DFT-PBEsol predicts that the (010) surface of BiGaO3 (space group Pmc21) (5.9 Å slab) has a calculated band gap of 1.73 eV. HISS gives the (0001) surface of Fe3Ni (space group R-3m) (4.0 Å slab) a calculated band gap of 0.00 eV. SG4 gives CuAgMoTe4 (space group P222) (remark: doubtful: the gap is so narrow that the bands may be crossed or inverted) a calculated band gap of 0.07 eV. r2SCAN+D3(BJ) predicts that an isolated sheet of PbZnSeTe (space group P3m1) (1-layer) has a calculated band gap of 1.60 eV. DFT-HSE06 gives Sr2GeO4 (strontium orthogermanate) (space group Fddd) a calculated band gap of 5.23 eV. PBEsol+DMFT predicts that Fe (space group Fm-3m) has a calculated band gap of 0.00 eV. As measured, Fe (Im-3m) has a band gap of 0 eV (a metal, no gap). WC predicts that the (110) surface of Ti2FeCoSb2 (space group I-42d) (4.1 Å slab) has a calculated band gap of 0.00 eV. DFT (LDA) predicts that the (11-20) surface of K2MgCoH6 (space group P-3m1) (11.5 Å film) has a calculated band gap of 0.00 eV. DFT-r2SCAN gives a thin film exposing the (0001) face of Hf2Se (dihafnium selenide) (thickness ~12 Å, Ti replacing the outermost Hf atoms) a calculated band gap of 0.00 eV. vdW-DF3-opt2 gives Cs2TiBr5I (space group I4mm) a calculated band gap of 1.20 eV. DFT-PBEsol gives Sc3InGa4O12 (space group C2/m) a calculated band gap of 2.63 eV. EV93 predicts that U4Ir4TlIn (space group P4/m) has a calculated band gap of 0.00 eV.